compound	symmetry	case	theory	remark	initial-state term of ΔEB(S 2p) (reference: S on the Si site, defect charge 0) [eV]
diamond cubic Si	Fd3̄m	tin–sulfur complex (SnSi–SSi), charge +2, atom: S with 3 Si at 2.38 to 2.39 Å and 1 Sn at 2.69 Å, part of the defect	r2SCAN ΔSCF	such values missed their lab check, which had only other elements; one k-point can split like atoms by about 0.3 eV	1.07